Simulation summary

| Formula | Space group | Case | Method | Remark | Result |
|---|---|---|---|---|---|
| the reaction HCOO* → CO2* + H* on Rh(111) | - | - | RPBE//rev-vdW-DF2 | - | barrier height from the adsorbed reactant to the transition state 1.02 eV |
| amorphous In-Ga-Zn oxide (In:Ga:Zn = 5:1:3) | - | Ga atom (bonded to 4 O; 2.97 Å from the defect) at interstitial H (charge -1; as H on metal; nearest metals Zn at 1.6 Å, Zn at 1.7 Å, Zn at 2.9 Å, In at 2.9 Å and Ga at 3.0 Å) | LAK on r2SCAN geometries | such values missed their lab check; a learned potential made the glass; usually not the lowest form at this charge | ⁷¹Ga quadrupolar coupling constant C_Q 15.5 MHz |
| CrB-type AlZr | - | monocrystalline with (011) top facet, current flow along [100], zero surface specularity | r2SCAN + a Boltzmann size-effect model | not checked against measurements; its bulk resistivity comes from a calculation that missed its lab check | thin-film resistivity at 295 K and 5 nm thickness 21.4 uOhm cm; thin-film resistivity at 295 K and 10 nm thickness 19.2 uOhm cm; thin-film resistivity at 295 K and 20 nm thickness 18.1 uOhm cm |
| rutile TiO2 with 1 Al for Ti and 1 Ta for Ti in 16 formula units | - | lowest arrangement found, stress-free, space group Fmmm | DFT-PBEsol | not checked against measurements | computed E_gap 1.87 eV |
| Co(0001) (clean surface) | - | surface Co atom (bonded to 9 Co, and to C of the adsorbate; 0.1 Å above the adsorbate-free surface's top heavy atom; one of 2 alike) beside intact adsorbed aniline, adsorbed at an areal density of 1.19/nm² | r2SCAN+rVV10 | - | length of the shortest cobalt–cobalt bond 2.43 angstrom; longest Co–Co bond length 2.59 angstrom; Co(surface)-C(adsorbate) bond distance 2.04 angstrom |
| Be-substituted polar orthorhombic Hf0.5Zr0.5O2 with Be on 3.12% of cation sites and 1.56% of the O sites vacant to compensate it | - | (111) film, biaxial strain ε = -2%, one quasi-random cation arrangement in a Zr16Hf15BeO63 cell | r2SCAN+rVV10 | - | Bader charge of Be (average) 1.77 e; Bader charge of Hf (average) 2.72 e; Bader charge of Zr (average) 2.68 e; Bader charge of O (average) -1.36 e |
| zinc-blende SiC (3C, F-43m) containing 7.6×10²⁰ Bi atoms/cm³ in place of 1.56% of the C atoms | - | periodic neutral impurities, r2SCAN lattice of the undoped host, spin-orbit coupling neglected | LAK on r2SCAN geometries | the same calculation in HSE06 missed its lab check | electron optical mass (pristine host, rigid-band model, same carrier concentration) 0.352 m0; unscreened free-carrier plasma energy from rigid filling of the undoped host's conduction bands to the same electron concentration 1.72 eV |
| the reaction AlH2(Me-amd)* → AlH2* + Me-amd* on Ni(111) | - | Me-amd: N,N'-dimethylacetamidinate | harmonic transition-state theory on rev-vdW-DF2 | this method missed its lab check on barriers; a reactant or product has no intact minimum; further bonds break past the saddle | log10 of the forward rate constant in s⁻¹ at 200 °C 4.6; log10 of the forward rate constant in s⁻¹ at 300 °C 6.1; log10 of the forward rate constant in s⁻¹ at 400 °C 7.1; log10 of the reactive sticking probability at 300 °C 0.0 |
| gas-phase dissociative ionization e⁻ + SiH3(iPr) → SiH3⁺ + iPr + 2 e⁻ | - | - | CCSD(T)//ωB97X-D3(BJ) | not checked against measurements | 0 K thermochemical threshold energy 11.53 eV |
| YAG garnet | - | point defect C_Al, 24d Wyckoff site with 4 oxygen neighbors, average site–O distance 1.77 Å | r2SCAN with HSE06 band edges | this method missed its lab check on levels | zero-phonon line for hole capture in charge state -1 4.70 eV; structural relaxation energy after a defect of charge -1 captures a hole 2.68 eV; average phonon energy ⟨ħω⟩ for hole trapping at a defect of charge -1 62 meV; Huang–Rhys factor (lower bound) for hole capture in the -1 charge state 43.4; classical barrier ΔE_b for non-radiative hole capture in the -1 charge state 0.38 eV; emission FWHM at room temperature for hole capture in charge state -1 1.05 eV |
| Ru–Tl pair (neutral atoms, isolated) | - | most stable electronic state found within the spin-unrestricted approach | scalar-relativistic Hartree-Fock | unlike r2SCAN's | net number of unpaired spins at a separation of 1.6 Å 3; net number of unpaired spins at a separation of 2.2 Å 5 |
| AlN(0001), with three F for every four top Al atoms | - | surface F atom (bonded to Al, and to Al of the adsorbate; 0.1 Å below the adsorbate-free surface's top heavy atom; one of 2 alike) beside reacted AlMe2Cl (split into C2H6Al (on Al and F) and Cl (on Al)), coverage 1.00 per nm² | r2SCAN ΔSCF on r2SCAN+rVV10 geometries | its lab check passed, but had no case like this; the slab has an unscreened polarization field; the slab's own field lowers the top's lines by roughly 0.55 eV against the substrate's; other products may be lower | F 1s core ionization energy (relative to the vacuum level of the surface with no adsorbate, calibrated using one experimental peak) 693.54 eV |
| splitting of chemisorbed SiFI into adsorbed SiF and an iodine adatom on Si-terminated TaSi2(10-12) | - | - | r2SCAN+rVV10//rev-vdW-DF2 | not checked against measurements; the surface itself rearranges | reaction energy for separately adsorbed reactants and products -0.96 eV |
| amorphous In-Ga-Zn oxide (In:Ga:Zn = 10:1:1) | - | O atom (bonded to 2 In and 1 Ga; 3.92 Å from the defect) at an O vacancy (charge +2; the missing O was bonded to 4 In; nearest metals In at 2.2 Å, In at 2.5 Å, In at 2.6 Å, In at 2.6 Å and In at 3.7 Å) | LAK on r2SCAN geometries | such values missed their lab check; a learned potential made the glass | ¹⁷O quadrupole coupling constant (C_Q) 2.31 MHz |
| hydroxylated monoclinic ZrO2(-111), with 4.5 bridging OH per nm² | - | MoCl5 adsorbed on a full inhibitor layer of acetylacetone (enol) (bound by Hacac + OH* → C5H7O2* + H2O; 3.0 per nm²), less one molecule per cell,, 1.33 nm² cell, gas at 10 Pa | transition-state theory on optB88-vdW//r2SCAN+rVV10 | not checked against measurements; the reference layer relaxed to a lower form; with estimated vibrations | log10 of the equilibrium fractional coverage of the molecular (non-dissociated) precursor state at 400 °C, ignoring its reactions -6.6 |
| aluminum phosphide | #216 | 90° Shockley partials, Burgers vector 1/6⟨112⟩, line along ⟨110⟩, glide plane (111), core structure: glide set, with the single-period reconstruction, dipole array with cores 19 Å apart | DFT-r2SCAN | not checked against measurements; the cell has little or no gap, so it may not be converged | smallest Al-P bond distance at the P core of the dislocation 2.31 angstrom; d_max(Al–P) at the P core 2.49 angstrom; length of the P-P bond at the P dislocation core 2.27 angstrom |